DFT results

| crystal | symmetry | case | functional | remark | result |
|---|---|---|---|---|---|
| diamond (C) | - | tungsten substitutional (WC), spin state with total moment 1 μB for defect charge +1 and 2 μB for defect charge 0 | HISS | such values missed their lab check | Franck–Condon shift dFC in charge state +1, from the geometry of charge state 0 0.07 eV; Huang–Rhys factor for lattice relaxation after the charge-state change 0 → +1, evaluated in charge state +1 0.93; effective vibrational energy ħΩ of the charge +1 state along the +1/0 configuration coordinate 73 meV; Franck–Condon shift dFC in charge state 0, from the geometry of charge state +1 0.08 eV; Huang–Rhys factor for lattice relaxation after the charge-state change +1 → 0, evaluated in charge state 0 1.0; effective vibrational energy ħΩ of the charge 0 state along the +1/0 configuration coordinate 81 meV |
| beta-Ga2O3 | C2/m | vacancy–sulfur defect pair (VGa–SO), Ga site with 4 O neighbours at a mean 1.84 Å and O site with 3 Ga neighbours at a mean 1.87 Å, magnetic moment 0 μ_B at q = +1 and 1 μ_B at q = 0 | DFT-HSE06 | one charge is never the lowest (negative U); the same atoms are lower as another defect; it has rearranged away from the named sites; from an extrapolated curve; such values missed their lab check | Franck–Condon shift dFC in charge state 0, from the geometry of charge state +1 2.56 eV; Huang–Rhys factor for lattice relaxation after the charge-state change +1 → 0, evaluated in charge state 0 62 |
| diamond cubic Si | Fd-3m | Ga on Si's site next to interstitial Mn, net spin 5 μB at charge +1 and 4 μB at charge 0 | DFT-HSE06 | such values missed their lab check | Franck–Condon shift dFC in charge state +1, from the geometry of charge state 0 0.08 eV; Huang–Rhys factor for lattice relaxation after the charge-state change 0 → +1, evaluated in charge state +1 3.4; effective vibrational energy ħΩ of the charge +1 state along the +1/0 configuration coordinate 24 meV; Franck–Condon shift dFC in charge state 0, from the geometry of charge state +1 0.07 eV; Huang–Rhys factor for lattice relaxation after the charge-state change +1 → 0, evaluated in charge state 0 3.1; effective vibrational energy ħΩ of the charge 0 state along the +1/0 configuration coordinate 24 meV |
| zinc-blende GaAs | F-43m | interstitial Pt | DD-RSH-CAM | a lower state may be missing; unreliable, as a larger cell changes the relaxation energy greatly; this method missed its lab check on levels | Franck–Condon shift for electron capture at charge +1 0.17 eV |
| β-Si3N4 | P63/m | C on Si's site next to Ti on Si's site, net spin 0 μB at charge -2 and 1 μB at charge -3, in a metastable form at charge -3 | DD-r2SCAN | the spin is unsure; such values missed their lab check | Franck–Condon shift dFC in charge state -2, from the geometry of charge state -3 0.76 eV; Huang–Rhys factor for lattice relaxation after the charge-state change -3 → -2, evaluated in charge state -2 13; effective vibrational energy ħΩ of the charge -2 state along the -2/-3 configuration coordinate 50 meV; Franck–Condon shift dFC in charge state -3, from the geometry of charge state -2 0.76 eV; Huang–Rhys factor for lattice relaxation after the charge-state change -2 → -3, evaluated in charge state -3 13; effective vibrational energy ħΩ of the charge -3 state along the -2/-3 configuration coordinate 49 meV |
| theta-Al2O3 | C2/m | hafnium on the aluminum site (HfAl), Al site type: 6 × O at mean 1.93 Å, spin polarization 0 μB at q = +1 and 1 μB at q = 0 | DFT-HSE06 | such values missed their lab check | Franck–Condon shift dFC in charge state +1, from the geometry of charge state 0 1.74 eV; Huang–Rhys factor for lattice relaxation after the charge-state change 0 → +1, evaluated in charge state +1 41; effective vibrational energy ħΩ of the charge +1 state along the +1/0 configuration coordinate 37 meV; effective vibrational energy ħΩ of the charge 0 state along the +1/0 configuration coordinate 35 meV; emission bandwidth at 0 K for hole capture by a center of charge 0 0.72 eV |
| 4H-SiC | - | oxygen–hydrogen defect pair (O_{i}–H_{i}), total magnetic moment 1 μB for q = 0 and 0 μB for q = -1, metastable configuration at q = -1 | DFT-HSE06 | one charge is never the lowest (negative U); one charge would lose its carrier to a band; from an extrapolated curve; such values missed their lab check | Franck–Condon shift dFC in charge state -1, from the geometry of charge state 0 0.42 eV; Huang–Rhys factor for lattice relaxation after the charge-state change 0 → -1, evaluated in charge state -1 9.2 |
| rutile SnO2 | - | cobalt on the tin site (CoSn), total magnetic moment 1 μB for q = 0 and 2 μB for q = -1, metastable configuration at q = -1 | DFT-HSE06 | a lower electronic state was found; such values missed their lab check | Franck–Condon shift dFC in charge state 0, from the geometry of charge state -1 0.86 eV; Huang–Rhys factor for lattice relaxation after the charge-state change -1 → 0, evaluated in charge state 0 16; effective vibrational energy ħΩ of the charge 0 state along the 0/-1 configuration coordinate 45 meV; Franck–Condon shift dFC in charge state -1, from the geometry of charge state 0 0.97 eV; Huang–Rhys factor for lattice relaxation after the charge-state change 0 → -1, evaluated in charge state -1 18; effective vibrational energy ħΩ of the charge -1 state along the 0/-1 configuration coordinate 46 meV |
| HfZrO4 | Pc | N on O's site, on the O site with 1 Hf + 2 Zr neighbours at a mean 2.11 Å, net spin 0 μB at charge +3 and 1 μB at charge +2, in a metastable form at charge +2 | DFT-r2SCAN | it has rearranged away from the named sites; from an extrapolated curve; such values missed their lab check | Franck–Condon shift dFC in charge state +3, from the geometry of charge state +2 1.81 eV |
| zinc-blende SiGe | F-43m | Au on Si's site, an ordered alloy, net spin 2 μB at charge +1 and 1 μB at charge 0 | DFT-r2SCAN | the spin is unsure; a lower electronic state was found; such values missed their lab check | Franck–Condon shift dFC in charge state +1, from the geometry of charge state 0 0.07 eV; Huang–Rhys factor for lattice relaxation after the charge-state change 0 → +1, evaluated in charge state +1 5.9; effective vibrational energy ħΩ of the charge +1 state along the +1/0 configuration coordinate 11 meV; Franck–Condon shift dFC in charge state 0, from the geometry of charge state +1 0.05 eV; Huang–Rhys factor for lattice relaxation after the charge-state change +1 → 0, evaluated in charge state 0 3.9; effective vibrational energy ħΩ of the charge 0 state along the +1/0 configuration coordinate 13 meV |
| α-As2Te3 | - | silver on the arsenic site (AgAs), 4i Wyckoff site, 6 Te neighbours, mean distance 2.87 Å | r2SCAN+rVV10 with HSE06 band edges | unreliable, as a larger cell changes the relaxation energy greatly; this method missed its lab check on levels | lattice reorganization energy λ (h⁺ capture, initial q = -2) 0.06 eV |
| monoclinic ZrO2 | P21/c | Ir on Zr's site, net spin 2 μB at charge +1 and 1 μB at charge 0 | DFT-HSE06 | the spin is unsure; such values missed their lab check | Franck–Condon shift dFC in charge state +1, from the geometry of charge state 0 0.83 eV; Huang–Rhys factor for lattice relaxation after the charge-state change 0 → +1, evaluated in charge state +1 16; effective vibrational energy ħΩ of the charge +1 state along the +1/0 configuration coordinate 44 meV; Franck–Condon shift dFC in charge state 0, from the geometry of charge state +1 0.86 eV; Huang–Rhys factor for lattice relaxation after the charge-state change +1 → 0, evaluated in charge state 0 17; effective vibrational energy ħΩ of the charge 0 state along the +1/0 configuration coordinate 42 meV |
| cubic Y2O3 | Ia-3 | bismuth on the yttrium site (BiY), Y site type: 6 × O at mean 2.28 Å, spin polarization 0 μB at q = 0 and 1 μB at q = -1 | DFT-r2SCAN | one charge is never the lowest (negative U); such values missed their lab check | Franck–Condon shift dFC in charge state 0, from the geometry of charge state -1 1.26 eV; Huang–Rhys factor for lattice relaxation after the charge-state change -1 → 0, evaluated in charge state 0 52; effective vibrational energy ħΩ of the charge 0 state along the 0/-1 configuration coordinate 20 meV; Franck–Condon shift dFC in charge state -1, from the geometry of charge state 0 1.04 eV; Huang–Rhys factor for lattice relaxation after the charge-state change 0 → -1, evaluated in charge state -1 45; effective vibrational energy ħΩ of the charge -1 state along the 0/-1 configuration coordinate 18 meV |
| galena (PbS) | Fm-3m | Sn on S's site | r2SCAN+rVV10 with HSE06 band edges | a lower state may be missing; a charge may not be stable; unreliable, as a larger cell changes the relaxation energy greatly; this method missed its lab check on levels | Franck–Condon shift for electron capture at charge -1 0.14 eV |
| zincblende ZnSe | F-43m | tin on the zinc site (SnZn), spin state with total moment 0 μB for defect charge +2 and 1 μB for defect charge +1 | DFT-HSE06 | such values missed their lab check | Franck–Condon shift dFC in charge state +2, from the geometry of charge state +1 0.51 eV; Huang–Rhys factor for lattice relaxation after the charge-state change +1 → +2, evaluated in charge state +2 23; effective vibrational energy ħΩ of the charge +2 state along the +2/+1 configuration coordinate 22 meV; Franck–Condon shift dFC in charge state +1, from the geometry of charge state +2 0.53 eV; Huang–Rhys factor for lattice relaxation after the charge-state change +2 → +1, evaluated in charge state +1 25; effective vibrational energy ħΩ of the charge +1 state along the +2/+1 configuration coordinate 20 meV |
| bixbyite In2O3 | Ia-3 | vacancy of In next to interstitial F, on the In site with 6 O neighbours at a mean 2.19 Å, net spin 1 μB at charge -1 and 0 μB at charge -2 | DFT-HSE06 | one charge is never the lowest (negative U); the same atoms are lower as another defect; a lower electronic state was found; it has rearranged away from the named sites; such values missed their lab check | Franck–Condon shift dFC in charge state -2, from the geometry of charge state -1 2.89 eV |
| BN | F-43m | nitrogen on the boron site (NB), spin state with total moment 0 μB for defect charge +2 and 1 μB for defect charge +1 | HISS | such values missed their lab check | Franck–Condon shift dFC in charge state +2, from the geometry of charge state +1 1.73 eV; Huang–Rhys factor for lattice relaxation after the charge-state change +1 → +2, evaluated in charge state +2 18; effective vibrational energy ħΩ of the charge +2 state along the +2/+1 configuration coordinate 93 meV; Franck–Condon shift dFC in charge state +1, from the geometry of charge state +2 3.48 eV; Huang–Rhys factor for lattice relaxation after the charge-state change +2 → +1, evaluated in charge state +1 40; effective vibrational energy ħΩ of the charge +1 state along the +2/+1 configuration coordinate 85 meV |
| α-quartz GeO2 | - | interstitial hydrogen atom (H_{i}), spin state with total moment 1 μB for defect charge 0 and 0 μB for defect charge -1 | HISS | one charge is never the lowest (negative U); such values missed their lab check | Franck–Condon shift dFC in charge state 0, from the geometry of charge state -1 2.97 eV; Franck–Condon shift dFC in charge state -1, from the geometry of charge state 0 2.03 eV |
| rhombohedral AlLaO3 | - | nitrogen on the oxygen site (NO), spin state with total moment 2 μB for defect charge +1 and 1 μB for defect charge 0 | DFT-r2SCAN | one charge is never the lowest (negative U); the spin is unsure; such values missed their lab check | Franck–Condon shift dFC in charge state +1, from the geometry of charge state 0 0.75 eV; Huang–Rhys factor for lattice relaxation after the charge-state change 0 → +1, evaluated in charge state +1 20; effective vibrational energy ħΩ of the charge +1 state along the +1/0 configuration coordinate 27 meV; Franck–Condon shift dFC in charge state 0, from the geometry of charge state +1 0.90 eV; Huang–Rhys factor for lattice relaxation after the charge-state change +1 → 0, evaluated in charge state 0 23; effective vibrational energy ħΩ of the charge 0 state along the +1/0 configuration coordinate 30 meV |
| HfO2 | Pca21 | native oxygen interstitial (O_{i}), total magnetic moment 0 μB for q = +2 and 1 μB for q = +1, metastable configuration at q = +1 | HISS | a lower electronic state was found; one charge is never the lowest (negative U); such values missed their lab check | Franck–Condon shift dFC in charge state +2, from the geometry of charge state +1 2.96 eV; Huang–Rhys factor for lattice relaxation after the charge-state change +1 → +2, evaluated in charge state +2 44; effective vibrational energy ħΩ of the charge +2 state along the +2/+1 configuration coordinate 66 meV; Franck–Condon shift dFC in charge state +1, from the geometry of charge state +2 3.90 eV; Huang–Rhys factor for lattice relaxation after the charge-state change +2 → +1, evaluated in charge state +1 110; effective vibrational energy ħΩ of the charge +1 state along the +2/+1 configuration coordinate 35 meV |
| 2H-AlN | - | gold on the aluminum site (AuAl), spin state with total moment 2 μB for defect charge 0 and 1 μB for defect charge -1 | DFT-HSE06 | such values missed their lab check | Franck–Condon shift dFC in charge state 0, from the geometry of charge state -1 0.53 eV; Huang–Rhys factor for lattice relaxation after the charge-state change -1 → 0, evaluated in charge state 0 13; effective vibrational energy ħΩ of the charge 0 state along the 0/-1 configuration coordinate 28 meV; Franck–Condon shift dFC in charge state -1, from the geometry of charge state 0 0.56 eV; Huang–Rhys factor for lattice relaxation after the charge-state change 0 → -1, evaluated in charge state -1 14; effective vibrational energy ħΩ of the charge -1 state along the 0/-1 configuration coordinate 30 meV |
| wurtzite ZnO | - | arsenic on the oxygen site (AsO), spin state with total moment 0 μB for defect charge +3 and 1 μB for defect charge +2 | DFT-HSE06 | it has rearranged away from the named sites; the same atoms are lower as another defect; a lower electronic state was found; one charge is never the lowest (negative U); from an extrapolated curve; such values missed their lab check | Franck–Condon shift dFC in charge state +2, from the geometry of charge state +3 1.88 eV |
| luzonite AlGa3As4 | - | platinum on the aluminum site (PtAl), ordered alloy | r2SCAN with HSE06 band edges | a lower state may be missing; unreliable, as a larger cell changes the relaxation energy greatly | lattice reorganization energy λ (h⁺ capture, initial q = -1) 0.19 eV; mean phonon energy Eph for capture of a hole by the -1 charge state 19 meV |
| B1 MgO | - | interstitial hydrogen atom (H_{i}), spin state with total moment 0 μB for defect charge +1 and 1 μB for defect charge 0 | HISS | one charge is never the lowest (negative U); such values missed their lab check | Franck–Condon shift dFC in charge state +1, from the geometry of charge state 0 4.41 eV |